formula & space group & system & method & remark & result \\
\hline
BiSb2Te4 & R-3m & nanosheet, 1 layer & LDA & doubtful & density of states within about 0.2 eV of the Fermi energy 0.526 states/eV per atom \\
BaCuSn & C2/m & (010) facet, 4.4 Å film & r2SCAN+SOC & - & density of states within about 0.2 eV of the Fermi energy 0.552 states/eV per atom \\
TiV2Mn & Immm & - & WC & - & density of states within about 0.2 eV of the Fermi energy 1.033 states/eV per atom; mean carrier speed at the Fermi energy 3.063 10⁵ m/s \\
SnBiSe3 & P21/m & (010) surface, 6.0 Å film & r2SCAN+D3(BJ)+SOC & - & density of states within about 0.2 eV of the Fermi energy 0.332 states/eV per atom \\
Sc2AlN3 & - & (100) film, about 11 Å thick ({211} on the underlying cubic axes), with Ga for the outermost Sc & r²SCAN & - & density of states within about 0.2 eV of the Fermi energy 0.376 states/eV per atom \\
ZrNb2MoN4 & P3m1 & (11-20) facet, 7.5 Å film & GGA-PBEsol & - & density of states within about 0.2 eV of the Fermi energy 0.508 states/eV per atom \\
Mo8Cr & I4/mmm & - & HSE06 & - & density of states within about 0.2 eV of the Fermi energy 0.440 states/eV per atom \\
ScMnRuSi2 & I-4m2 & (100) facet, 3.9 Å film & r2SCAN+rVV10 & - & density of states within about 0.2 eV of the Fermi energy 0.542 states/eV per atom; electron spin polarization in an energy window around EF 40.67 %; largest single-site spin moment (m_max) 3.907 Bohr magnetons \\
HfNiGe & Pnma & (010) facet, 5.7 Å film & r2SCAN+rVV10 & - & density of states within about 0.2 eV of the Fermi energy 0.705 states/eV per atom \\
Ta2Mo5 & R-3m & (0001) facet, 6.4 Å film & v2-sregTM & doubtful & density of states within about 0.2 eV of the Fermi energy 0.890 states/eV per atom \\
Ni4CuSe8 & F-43m & (001) facet, 9.9 Å film & HSE06 & - & density of states within about 0.2 eV of the Fermi energy 0.333 states/eV per atom \\
MgIrO4 & P21/c & (001) surface, 5.0 Å film & GGA-PBEsol & - & density of states within about 0.2 eV of the Fermi energy 0.904 states/eV per atom \\